Within transition-state theory on RPBE with r2SCAN+rVV10's prefactor, one Cr adatom on a bare (010)-oriented NiSi surface (Pnma cell with its shortest axis along b) (remark: the same calculation in r2SCAN+rVV10 missed its lab check on barriers; the adatom is metastable, as it's lower once it enters or rearranges the surface; the thin slab distorts; the surface is metastable, as it has a lower form) is found to have a surface-diffusion hop rate per path, lowest-barrier direction, 25 °C of 0.035 s⁻¹, a surface-diffusion hop rate per path, lowest-barrier direction, 100 °C of 25 s⁻¹, a surface-diffusion hop rate per path, lowest-barrier direction, 250 °C of 45000 s⁻¹ and a surface-diffusion hop rate per path, lowest-barrier direction, 400 °C of 2.9e+06 s⁻¹.
Within transition-state theory on PBEsol with r2SCAN+rVV10's prefactor, a single manganese adatom on platinum (111) subjected to 3% in-plane biaxial compression (remark: not checked against measurements; only a scale, as the barrier is under 3 kT) is found to have a surface-diffusion hop rate per path, lowest-barrier direction, 250 °C of 1.3e+11 s⁻¹ and a surface-diffusion hop rate per path, lowest-barrier direction, 400 °C of 2.5e+11 s⁻¹.